Br2 adsorbed on a bare NiAl(110) slab, coverage 1.08 per nm², reacted: split into 2 × Br (on Al and Ni), 1 Br-Br bond opened by RPBE → min. d(Br–Al), adsorbate Br to surface Al 2.56 Å